Simulation summary

CoCu4 (R-3m) was studied in DFT-PBEsol, where its atomic volume equals 11 Å3/atom.